DFT results

Compound  Space group  System  Theory  Remark  Result  experimental value
Cu2Sb-type MnAlGe  P4/nmm  -0.5% uniaxial strain along [100]  GGA-PBEsol  -  net magnetization 0.59 μ_B/atom  unstrained MnAlGe (Cu2Sb type, P4/nmm): saturation moment per atom = 0.567 μB
Co<sub>2</sub>IrNb  Amm2  -  GGA-PBEsol  -  heat of formation -0.31 eV atom⁻¹  -
C<sub>2</sub>H<sub>6</sub>Mg  P2<sub>1</sub>/c  -  HSE06+D3  doubtful  directionally averaged hole effective mass (harmonic mean) 1.953 m₀  -
Cu2HgSnS4  Ama2  -  GGA-PBEsol  -  density of states within about 0.4 eV of the Fermi energy 0.299 states/eV per atom; ΔE vs. I-42m order 63.01 meV atom⁻¹  -
Al<sub>2</sub>MnV  P4/mmm  under biaxial strain of +1.5% in the (001) plane  PBEsol+SOC  -  net magnetization 0.52 μ_B/atom  -
Nb<sub>4</sub>Ge<sub>3</sub>  I4/mmm  -  PET-OMat-S (machine-learned potential)  -  heat of formation -0.27 eV atom⁻¹  -
Zn<sub>2</sub>NiIr<sub>2</sub>Zr<sub>3</sub>Mg  Amm2  -  r²SCAN  -  ρ 9.451 g cm⁻³; mean nearest-neighbour distance 2.595 Å; cell parameter a 3.451 Å; unit-cell parameter b 12.52 Å; unit-cell parameter c 7.090 Å; average nearest-neighbor distance at the 2-coordinate Zn site 2.448 Å  -
NiCr<sub>5</sub>  Cmmm  -  rMS-RPBEl  doubtful  density of states within about 0.2 eV of the Fermi energy 0.534 states/eV per atom; spin polarization P close to the Fermi level 33.37 %; maximum atom-resolved spin moment 2.112 μ_B  -
PtSnTaS<sub>6</sub>  P3m1  -  DFT-LDA  doubtful: it includes the strain energy of another functional's geometry  heat of formation -0.71 eV atom⁻¹  -
Fe14AlSn  Cmmm  -  r²SCAN  -  cell volume per atom 12.4 Å³/atom  -
rock-salt RbF  Fm-3m  +1% uniaxial strain along [110]  GW (G₀W₀@PBEsol)  -  calculated band-gap energy 9.03 eV  unstrained RbF (rock salt, Fm-3m): band gap = 10.3 eV (mostly low-temperature values)
PbCuAsS4  I-4  I-4 order with 33% unlike pairs  BEEF-vdW  -  density of states within about 0.4 eV of the Fermi energy 0.492 states/eV per atom  -
TaPb<sub>2</sub>O<sub>4</sub>  I4/mmm  -  GGA-PBEsol  -  heat of formation -1.83 eV atom⁻¹  -
Sn<sub>5</sub>C<sub>2</sub>Si<sub>3</sub>  Imm2  -  GGA-PBEsol  -  heat of formation 0.78 eV atom⁻¹  -
Cu<sub>4</sub>AgRu<sub>3</sub>  Cm  -  SevenNet-0 (machine-learned potential)  -  lowest zone-center optical phonon frequency (negative if imaginary) -44.94 cm⁻¹  -
Pd<sub>2</sub>ZrMg  Fm-3m  -  HSE  -  B<sub>0</sub> 129 GPa  -
AgYSeTe  R-3m  -  HSE  -  calculated direct band gap 2.650 eV  -
NiPdSi  P4/nmm  at the lattice parameters of PdNiGe  GGA-PBEsol  -  density of states within about 0.2 eV of the Fermi energy 0.159 states/eV per atom  -
SnBe<sub>2</sub>GePAs<sub>3</sub>  P1  under an applied pressure of 1.5 GPa  HSE  -  cell volume per atom 19.9 Å³/atom  -
HgPb<sub>3</sub>Te<sub>4</sub>  P4/mmm  under an applied pressure of 4 GPa  r²SCAN  doubtful: the average over energy may be far from the value at the Fermi level itself, and can even change the other way  density of states within about 0.2 eV of the Fermi energy 0.291 states/eV per atom  -
InAuCu  Imma  -  PET-OMat-S (machine-learned potential)  -  lowest zone-center optical phonon frequency (negative if imaginary) -29.66 cm⁻¹  -
Al<sub>3</sub>GaP<sub>3</sub>As  P3m1  -  PBEsol+D3  -  heat of formation -0.48 eV atom⁻¹  -
GeC  P3m1  -1% biaxial strain in the (0001) plane  DFT-LDA  -  calculated band-gap energy 0.00 eV  -
Ga<sub>2</sub>CuTe<sub>4</sub>  Ama2  -  r2SCAN+rVV10  -  cell volume per atom 28.7 Å³/atom  -